Simulation summary

- an O vacancy near the interface of HfO2/SiO2 on Si(110), 1.2 Å into the amorphous SiO2 from interface 1, the upper (110) face of Si against SiO2, at a site bonded to 2 Si: HISS (remark: one site in one model; one charge is only metastable; the defect moves or rebonds away from this site; the same calculation in HSE06 missed its lab check) E_t − E_v (+2/0), Si -0.28 eV, E_t − E_v (0/-1), Si 1.91 eV
- a regular Si-Si bond with added H and OH near the interface of SiO2 on Si(001) (model 3), 1.6 Å into the Si from interface 1: TASK (remark: one site in one model; one charge is only metastable; a lower structure may be missing; its rebonding leaves an atom further out short of a bond; its depth differs with its charge; the same calculation in HSE06 missed its lab check) E_t − E_v (+1/0), Si -0.67 eV
- H-decorated N vacancy close to the interface of Si3N4 on Si(001), 0.3 Å into the amorphous Si3N4 from interface 1: DFT-r2SCAN (remark: one site in one model; the passivant doesn't stay bonded at the defect; the defect moves or rebonds away from this site; includes a wider rearrangement of the stack; its depth differs with its charge; the same calculation in HSE06 missed its lab check) E_t − E_v (+2/0), Si 0.55 eV
- N_Si–H complex near the Si(001)/Si4O5N2 interface, 7.3 Å into the Si from interface 1: DFT-HSE06 (remark: one site in one model; one charge is only metastable; the passivant doesn't stay bonded at the defect; this method missed its lab check) E_t − E_v (+1/0), Si -0.23 eV